DFT results

Task: estimate the r2SCAN result for InGaZnO4 (R3m) with La on 25% of the Zn sites (3.1×10²¹ cm⁻³) (crystal with Ga and Zn in separate layers, periodic array of neutral dopants, at the undoped r2SCAN lattice, no spin-orbit coupling) (remark: not checked against measurements).
Answer: v_doped/v_undoped (band velocity at the Fermi surface, supercell folding corrected) 0.98, Bloch character of the unfolded band at the Fermi energy 84 %, La character of the band at the Fermi surface 4.8 % and site-projected band weight at the Fermi surface (replaced atom, before doping) 1.9 %

Q: What does HSE06-D3(BJ) on r2SCAN+rVV10 geometries give for an antiparallel bilayer of boron phosphide on WS2 in AbA Ac stacking (stacking written from the bottom layer up, anion sites capitalized, lattice mismatch fully accommodated by strain) (remark: not checked against measurements; sensitive to the layer spacing, which this method didn't relax)?
A: The energy relative to AbA Ba stacking is 38.70 meV per unit cell.